## ordered AlSb0.25As0.75 (P-43m)
ensemble Monte Carlo (on r²SCAN's valleys corrected by HSE06) results
drop in electron drift velocity from its peak to its value at twice the peak field: 11 %
peak electron drift velocity: 1.50 10⁷ cm/s
field required for 90% of maximum electron velocity: 27 kV/cm
MC-simulated electron mobility μ_n along the applied field: 1400 cm2/V·s
ensemble-averaged electron energy at a field strength of 100 kV/cm: 0.371 eV
transient electron drift velocity averaged over the initial 50 nm at 100 kV/cm: 2.00 10⁷ cm/s

## ordered Mg0.75Hg0.25Te (P-43m)
ensemble Monte Carlo (on r²SCAN's valleys corrected by HSE06) results
drop in electron drift velocity from its peak to its value at twice the peak field: 18 %
peak electron drift velocity: 1.19 10⁷ cm/s
field required for 90% of maximum electron velocity: 33 kV/cm
MC-simulated electron mobility μ_n along the applied field: 420 cm2/V·s
ensemble-averaged electron energy at a field strength of 100 kV/cm: 0.470 eV
transient electron drift velocity averaged over the initial 50 nm at 100 kV/cm: 1.85 10⁷ cm/s

## orthorhombic magnesium silicon nitride
ensemble Monte Carlo (on r²SCAN's valleys corrected by HSE06) results
drop in electron drift velocity from its peak to its value at twice the peak field: 36 %
peak electron drift velocity: 2.19 10⁷ cm/s
field required for 90% of maximum electron velocity: 290 kV/cm
MC-simulated electron mobility μ_n along the applied field: 480 cm2/V·s
electric field at peak electron drift velocity: 460 kV/cm
ensemble-averaged electron energy at a field strength of 100 kV/cm: 0.069 eV

## Ba1 Cu1 Sc1 Se3 (Cmcm)
ensemble Monte Carlo (on r²SCAN's valleys corrected by HSE06) results
drop in electron drift velocity from its peak to its value at twice the peak field: 30 %
peak electron drift velocity: 0.91 10⁷ cm/s
field required for 90% of maximum electron velocity: 110 kV/cm
MC-simulated electron mobility μ_n along the applied field: 85 cm2/V·s
electric field at peak electron drift velocity: 150 kV/cm
ensemble-averaged electron energy at a field strength of 100 kV/cm: 0.103 eV